{"compound": "Ta2TiSiC4", "space_group": "P3m1", "system": "20% unlike-species pairs, P3m1 ordering", "method": "DFT-r2SCAN", "ΔE_f [eV per atom]": -0.2}
{"compound": "ordered CuS0.8Te0.2", "space_group": "I-4", "method": "MACE-MPA-0 (machine-learned potential)", "arithmetic mean of the Voigt and Reuss shear moduli [GPa]": 17.43, "Hill Young's modulus E_H [GPa]": 48.31, "elastic modulus C11 [GPa]": 90.34, "elastic modulus C12 [GPa]": 59.82, "elastic modulus C13 [GPa]": 63.78, "elastic modulus C33 [GPa]": 80.79}
{"compound": "UNiP2", "space_group": "P4/nmm", "method": "DFT-PBEsol", "atomic volume [Å³/atom]": 15}
{"compound": "ZrSn2S6", "space_group": "P-31m", "method": "vdW-DF", "ΔE_f [eV per atom]": -0.9}
{"compound": "Ba8Cd3Cu3Zn2", "space_group": "P1", "method": "DFT-HSE06", "atomic volume [Å³/atom]": 38}
{"compound": "Hf5ZrC2P2", "space_group": "Amm2", "system": "(100) biaxial strain, ε = -1.5%", "method": "DFT-PBEsol", "atomic volume [Å³/atom]": 15}
{"compound": "Bi12HfO20", "space_group": "I23", "method": "GW (G0W0 from PBEsol)", "calculated smallest direct gap [eV]": 3.645}
{"compound": "Ba2AgTl4Al3", "space_group": "P-4m2", "method": "DFT-r2SCAN", "atomic volume [Å³/atom]": 28}
{"compound": "Sc5Ag4Cd", "space_group": "P4/mmm", "method": "DFT-HSE06", "average DOS within approximately ±0.2 eV of the Fermi level [states/eV per atom]": 0.588}
{"compound": "In3AlN2As2", "space_group": "Pm", "system": "in the Ga3AlN2As2 lattice", "method": "DFT (LDA)", "average DOS within approximately ±0.2 eV of the Fermi level [states/eV per atom]": 0.180}
{"compound": "Y6ScBN8", "space_group": "P2/m", "method": "DFT-PBEsol", "calculated smallest direct gap [eV]": 0.183}
{"compound": "Ni5AuIn2", "space_group": "I4/mmm", "method": "AM05", "remark": "doubtful", "electron spin polarization in an energy window around E_F [%]": -14.61}
{"compound": "Fe3CoMnNi", "space_group": "P4mm", "method": "rMS-RPBEl", "average DOS within approximately ±0.2 eV of the Fermi level [states/eV per atom]": 0.983, "electron spin polarization in an energy window around E_F [%]": -37.54, "maximum site-projected spin moment [Bohr magnetons]": 2.898}
{"compound": "LiMoPO", "space_group": "Pmma", "system": "(100) biaxial strain, ε = +1.2%", "method": "PBEsol+DMFT", "maximum long-time d-shell magnetic moment in the paramagnetic phase [Bohr magnetons]": 0.675, "instantaneous d-shell moment (maximum over sites) [Bohr magnetons]": 1.858, "quasiparticle mass enhancement": 1.638}
{"compound": "Mg2Cd4Se2S3Te", "space_group": "Cm", "system": "+3.6% shear strain between [100] and [010]", "method": "DFT-HSE06", "mean NN distance [angstrom]": 2.546, "shortest Se nearest-neighbour distance [angstrom]": 2.583, "first-shell Se bond distance (max.) [angstrom]": 2.674}
{"compound": "Fe3Co4Pd", "space_group": "Pm", "method": "DFT-PBEsol", "shortest Pd nearest-neighbour distance [angstrom]": 2.536, "first-shell Pd bond distance (max.) [angstrom]": 3.023}